Simulation summary

When HfZrGe$_2$O$_8$ [I-4] (-3% uniaxial strain along [001]) is calculated with PBEsol, the lattice constant a is 4.896 Å, the lattice constant c is 10.19 Å, the density is 7.382 g/cm³, the mean distance to the nearest neighbour is 1.840 Å, the shortest distance from Zr to its first shell of neighbours is 2.149 Å and the longest distance from Zr to its first shell of neighbours is 2.212 Å.

We ran PET-OMat-S (machine-learned potential) on Hf2ZrCN2 [C2] (C2 order) and found that its volume is 12.1 Å³ per atom.

When EuGa4 [I4/mmm] (+4.5% biaxial strain in the (001) plane, other dimensions held) is calculated with PBE, the mean distance to the nearest neighbour is 2.801 Å, the shortest distance from Eu to its first shell of neighbours is 3.514 Å and the longest distance from Eu to its first shell of neighbours is 3.522 Å.

We ran r²SCAN on dititanium carbide [Fd-3m] and found that its volume is 13.3 Å³ per atom.

When Cu2NiAg [F-43m] is calculated with EAM (force field), the lowest optical phonon at the zone centre (negative if imaginary) is 158.6 cm⁻¹.

When Li$_2$Ni$_3$NbO$_8$ [P6$_3$mc] (-4.5% biaxial strain in the (0001) plane) is calculated with PBE, the calculated band gap is 0.00 eV.

When TiSi$_2$O$_6$ [C222] is calculated with rigid-ion Morse (force field), the volume is 15.5 Å³ per atom.

When KAgBrI [R3m] (at 1 GPa) is calculated with PBE, the change in volume is -4.655 %.